Task: estimate the PBEsol ΔSCF on r²SCAN+rVV10 geometries result for a surface Ni atom (bonded to 5 Si, and to Si of the adsorbate; level with the adsorbate-free surface's top heavy atom) beside reacted Si2H6 (split into H4Si2 (on Ni) and 2 × H (on Si)) on bare Pnma-NiSi(010) (shortest cell edge along b) (coverage 0.89 per nm²) (remark: its lab check passed, but had no case like this; the thin slab distorts; the surface is metastable, as it has a lower form; other products may be lower).
Answer: Ni 2p3/2 core-level shift with respect to the substrate line -0.40 eV